Computed values

formula, case, functional, remark, harmonic wavenumber [cm-1]
clean Si(001)-(2×1) surface, "band of the wag of SiH2 bonded to C and Ge (mixed with the rock of CH3 bonded to Si; one mode per cell) at the reacting site after the step SiH3CH3(g) → SiH2CH3* + H* (at the two atoms of one dimer (bare Si and bare Ge)), 2.4 nm² cell", DFT (PBEsol), the product may have lower forms, 636